Simulation summary

Within RPBE on r2SCAN geometries, the recoil ejection of H from the surface of H-terminated Si(100)-(2×1) (one H per dimer atom) (topmost H, bonded to 1 surface Si atom, initial velocity along the outward normal, 1.18 nm² supercell, T = 0 K) (remark: the same calculation in r2SCAN missed its lab check on differences between elements' cohesive energies) is found to have a frozen-atom removal energy (to take neutral H far away with every atom frozen) of 3.35 eV.

Within r2SCAN+rVV10 on r2SCAN geometries, the recoil ejection of SiH from the surface of H-covered Si0.5Ge0.5(100)(2×1) (two H per dimer, one on each atom) (kick 25° from the outward normal at a random open azimuth to the group SiH as a whole, which has 3 Si-Ge bonds to the surface and whose Si lies 1.47 Å below the highest atom, 1.22 nm² cell at 0 K) (remark: not checked against measurements) is found to have a frozen-atom removal energy (to take neutral SiH far away with every atom frozen) of 6.67 eV.

Within HSE06 on r2SCAN geometries, the recoil ejection of O from the surface of pristine monoclinic HfO2(-111) (primary knock-on atom O in the topmost position, 2 O–Hf bonds to the slab, directed along the normal toward vacuum, 1.31 nm² cell, 0 K) (remark: not checked against measurements) is found to have a frozen-atom removal energy (to take neutral O far away with every atom frozen) of 9.53 eV.

Within PBEsol on r2SCAN geometries, the recoil ejection of CH3 from the surface of α-cristobalite SiO2(101) with 4.9 OCH3 per nm² (CH3 recoiling as a unit along the outward normal, bound to the surface by 1 C–O bond, its C initially 1.02 Å below the uppermost atom, 1.63 nm² supercell at 0 K) (remark: not checked against measurements) is found to have a frozen-atom removal energy (to take neutral CH3 far away with every atom frozen) of 5.14 eV.

Within r2SCAN+rVV10 on r2SCAN geometries, the recoil ejection of Al from the surface of clean Al(100) (kick along the outward normal to the Al atom, which has 8 Al-Al bonds to the surface and is outermost, 1.27 nm² cell at 0 K) (remark: the same calculation in r2SCAN missed its lab check on differences between elements' cohesive energies) is found to have a frozen-atom removal energy (to take neutral Al far away with every atom frozen) of 4.36 eV.

The recoil ejection of NH4 from the surface of rearranged form of amorphous Si3N4 with NH2 and NH, then modified (added HCl: 5.2 per nm²) (kick along the outward normal to the group NH4 as a whole, which has no covalent bonds to the surface and whose N lies 1.01 Å below the highest atom, 1.16 nm² cell at 0 K) was studied in PBEsol on r2SCAN geometries (remark: not checked against measurements; it's an ion on the surface but leaves neutral, so this includes moving an electron; a learned potential made the glass), where its frozen-atom removal energy (to take neutral NH4 far away with every atom frozen) equals 5.25 eV.

Within r2SCAN meta-GGA, the recoil ejection of N from the surface of pristine AlN(10-10) (kick 50° from the outward normal at a random open azimuth to the N atom, which has 3 N-Al bonds to the surface and is outermost, 0.93 nm² cell at 0 K) (remark: not checked against measurements) is found to have a frozen-atom removal energy (to take neutral N far away with every atom frozen) of 8.98 eV.